First-principles data

At the RPBE//rev-vdW-DF2 level, hydrogen-assisted abstraction MoCl4* + H* → MoCl3* + HCl* on Mo(110) precovered with 5.3 H per nm² (1.12 nm² cell) (remark: it may split as it lands; no saddle, and the path may rise further) shows a barrier along the proposed path, relative to the separately adsorbed reactants of 2.50 eV.
At the rev-vdW-DF2 level, the reaction of adsorbed RuHCl3 with adsorbed H to form adsorbed RuCl3 and adsorbed H2 on the Al-terminated (100) facet of RuAl (remark: this method missed its lab check; a stray imaginary mode, so a lower structure may lie near; a lower minimum lies just before the saddle; no saddle was found on the path) shows a barrier along the proposed path, relative to the separately adsorbed reactants of 1.18 eV.
According to rev-vdW-DF2, the reaction acac* + HI* → Hacac* + I* on Co(0001) (Hacac: acetylacetone (enol), acac: acetylacetonate) (remark: this method missed its lab check; no saddle, as the path falls straight to the products) has a barrier along the proposed path, relative to the separately adsorbed reactants of 0.09 eV.
According to r2SCAN+rVV10//rev-vdW-DF2, the reaction Hf(N(CH3)2)2* + H* → Hf(N(CH3)2)* + HN(CH3)2* on Si-terminated HfSi(210) (axes b < c < a) (remark: the same calculation in rev-vdW-DF2 missed its lab check; a lower minimum lies just before the saddle; no saddle was found on the path) has a barrier along the proposed path, relative to the separately adsorbed reactants of 1.34 eV.
According to RPBE//rev-vdW-DF2, the reaction ScI* + H* → Sc* + HI* on Al/Sc-terminated Al3Sc(111) (remark: no saddle, and the path may rise further; the top lies below the separated reactants or products) has a barrier along the proposed path, relative to the separately adsorbed reactants of 2.48 eV.
According to r2SCAN+rVV10//rev-vdW-DF2, HI* + O* → OH* + I* on Cu(111) (remark: the same calculation in rev-vdW-DF2 missed its lab check; probably too high; no saddle, as the path falls straight to the products; the top lies below the separated reactants or products) has a barrier along the proposed path, relative to the separately adsorbed reactants of -0.17 eV.
According to rev-vdW-DF2, the β-Mo2N(001) surface reaction Mo(NH2)I(ad) + H(ad) → Mo(NH2)(ad) + HI(ad) (Mo/N termination) (remark: this method missed its lab check; the program warned about an electronic state; a much lower path may exist; no saddle, and the path may rise further) has a barrier along the proposed path, relative to the separately adsorbed reactants of 3.39 eV.
According to r2SCAN+rVV10//rev-vdW-DF2, the reaction IrCl(CO)3* + AlH3* → Ir(CO)3* + AlH3Cl* on Ir(111) (remark: the same calculation in rev-vdW-DF2 missed its lab check; a bond is so stretched that an adsorbate may be little more than its pieces; the barrier may be far too high, as the path may not begin at the reactant's lowest pose; no saddle, as the path falls straight to the products) has a barrier along the proposed path, relative to the separately adsorbed reactants of 0.78 eV.
According to optB88-vdW//rev-vdW-DF2, the reaction TiI2* + H* → TiI* + HI* on Si-terminated TiSi(210) (axes b < c < a) (remark: the same calculation in rev-vdW-DF2 missed its lab check; no saddle, and the path may rise further) has a barrier along the proposed path, relative to the separately adsorbed reactants of 2.29 eV.
According to rev-vdW-DF2, MeC(NMe)2* + CH3OH* → MeC(NMe)(NHMe)* + CH3O* on Ru(10-15) (HMe-amd: N,N'-dimethylacetamidine, Me-amd: N,N'-dimethylacetamidinate) (remark: this method missed its lab check; no saddle, as the path falls straight to the products) has a barrier along the proposed path, relative to the separately adsorbed reactants of 0.36 eV.
At the optB88-vdW//rev-vdW-DF2 level, the reaction TaBr* + H* → Ta* + HBr* on N-terminated ε-TaN(10-11) (remark: the same calculation in rev-vdW-DF2 missed its lab check; a much lower path may exist; no saddle, and the path may rise further) shows a barrier along the proposed path, relative to the separately adsorbed reactants of 4.05 eV.
At the r2SCAN+rVV10//rev-vdW-DF2 level, the surface reaction acac(ads) + O(ads) → CH3C(O)CHC(CH2)O(ads) + OH(ads) on Ni(111) (acac: acetylacetonate) (remark: the same calculation in rev-vdW-DF2 missed its lab check; no saddle was found on the path) shows a barrier along the proposed path, relative to the separately adsorbed reactants of 0.99 eV.
At the rev-vdW-DF2 level, the reaction NH3* + F* → NH2* + HF* on Si-terminated IrSi(011) (axes b < a < c) (remark: this method missed its lab check; no saddle was found on the path; the top lies below the separated reactants or products) shows a barrier along the proposed path, relative to the separately adsorbed reactants of 1.50 eV.
At the optB88-vdW//rev-vdW-DF2 level, the reaction HCl* + O* → OH* + Cl* on W(110) (remark: the same calculation in rev-vdW-DF2 missed its lab check; no saddle, as the path falls straight to the products; the top lies below the separated reactants or products) shows a barrier along the proposed path, relative to the separately adsorbed reactants of -0.16 eV.